Calculated properties

LiCoAs [P4/nmm], (001) surface, 18.2 Å film / DFT-LDA (remark: doubtful: it includes the strain energy of another functional's geometry) / E_surf 0.6 J/m2
PdAuSn₈ [C222, no. 21] / r2SCAN+rVV10 / volume 24 Å^3/atom
(112̄0)-oriented CSi₃ surface [P3m1, no. 156], 10.1 Å slab / DFT (PBEsol) / nearest-neighbor distance averaged over all atoms 1.999 Å / slab thickness between the outermost nuclei 9.955 Å / min. internuclear distance 1.826 Å
Al₂PAs [R3m, no. 160] / DFT (PBEsol) / static dielectric constant ε_0 11
SiSn [P3m1, no. 156], neutral Sn self-interstitial (Snᵢ), 36-atom supercell / DFT (PBEsol) / calculated HOMO-LUMO gap 0.000 eV
SrIr2 [I41/amd], La substituting for Sr, under -1% of biaxial strain in the (001) plane, 25% La / DFT (PBEsol) / cell length a 5.354 Å / lattice constant c 7.743 Å / mean dopant–neighbour distance over the 16 closest atoms 3.190 Å / per-atom volume change ΔV/V_0 0.043 %
(110)-oriented CoNi surface [P4/mmm, no. 123], 5.2 Å slab / DFT (PBEsol) / E_surf 2.9 J/m2
(100)-oriented Ga₄AlP₂As₃ surface [I4̄m2, no. 119], 7.9 Å slab / DFT-LDA (remark: doubtful: it includes the strain energy of another functional's geometry) / E_surf 0.9 J/m2